First-principles data

[PBEsol] Pb3Hf2TiO9 (space group P3m1) (remark: doubtful): mean electron mass = 0.41 electron masses
[HSE06] tetragonal Na2CdSnTe4 (space group I-4, No. 82): mean electron mass = 0.26 electron masses
[PBEsol] triclinic NaLa2TaS4O2 (space group P1, No. 1) (remark: doubtful): mean electron mass = 0.73 electron masses
[PBEsol] hexagonal LiSr2AgSb2 (space group P-6m2, No. 187): mean electron mass = 0.30 electron masses
[PBEsol] rhombohedral MgZn4Se5 (space group R3m, No. 160): mean electron mass = 0.10 electron masses
[LDA] Al5As4Sb (space group R3m): mean electron mass = 0.36 electron masses
[PBEsol] orthorhombic Zn5S3Te2 (space group Imm2, No. 44): mean electron mass = 0.12 electron masses
[HSE06] orthorhombic GaB3Sb3As (space group Pmm2, No. 25): mean electron mass = 0.26 electron masses